monoclinic IGZO [P2/m], P at the O position, Ga and Zn ordered in rows, charge 0, spin 1/2, on the O site with 2 Ga and 2 Zn at a mean 2.03 Å, about Cs symmetry, nucleus: In with 6 O at 2.13 to 2.24 Å, 3.44 Å from the atom with the most spin by HSE06 hybrid DFT (remark: this charge is never the stable one; the isotropic part lacks core polarization) => ¹¹⁵In isotropic hyperfine constant -34.5 MHz, anisotropic ¹¹⁵In hyperfine interaction constant b (A∥ = a + 2b) -0.07 MHz
bixbyite In2O3 [Ia-3], Y on In's site, charge +1, spin 1/2, on the In site with 6 O at a mean 2.19 Å, about C2 symmetry, nucleus: In with 5 O at 2.10 to 2.20 Å, 2.53 Å from the atom with the most spin, mean of 2 alike by r²SCAN on HSE06 geometries (remark: the isotropic part lacks core polarization) => ¹¹⁵In isotropic hyperfine constant -136 MHz, anisotropic ¹¹⁵In hyperfine interaction constant b (A∥ = a + 2b) 1.19 MHz